Si dangling bond (backed by one Ge, one O and one Si) with added O near the interface of HfO2/SiO2 on Si0.75Ge0.25(001) strained to Si, 0.6 Å into the Si0.75Ge0.25 from interface 1, the upper (001) face of Si0.75Ge0.25 against SiO2 by TASK (remark: one site in one model; one charge is only metastable; a lower structure may be missing; the passivant also bonds to other atoms; the same calculation in HSE06 missed its lab check) => ε(0/-1) − E$_{VBM}$, Si$_{0.75}$Ge$_{0.25}$ -0.32 eV